hydroxylated α-Al2O3(0001) slab bearing 15.3 bridging OH per square nanometer of surface, loss peak (mostly the O-H stretch of hydrogen-bonded OH bonded to two Al) in the infrared difference spectrum (after less before, reacting groups only, field normal to the surface, 20 cm-1 line width) of the step O-SiMe3* + TiCl4 → O-TiCl3* + SiMe3Cl (earlier: SiMe3(NMe2) binds at O-H and loses NMe2 as HNMe2), 1.4 nm² cell by r²SCAN+rVV10 (remark: not checked against measurements; the product may have lower forms) -> I_IR lost per cell (one line of equal height) 150 km/mol
a-InGaZnO4 with 6.9 surface OH sites per nm², loss peak (mostly the antisymmetric deformation of CH3 bonded to Ga) in the infrared difference spectrum (after less before, reacting groups only, field normal to the surface, 20 cm-1 line width) of the step O-GaMe2* + H2O → O-GaMe(OH)* + CH4 (earlier: GaMe3 binds at O-H and loses Me as CH4), 1.2 nm² cell by r²SCAN+rVV10 (remark: not checked against measurements; one small patch, and a learned potential made the glass; the product may have lower forms) -> I_IR lost per cell (one line of equal height) 3.2 km/mol